Computed values

intermetallic ScAg4 (I4/m), (110)-oriented surface, 13.8 Å film
functional: HSE
work function Φ: 4.14 eV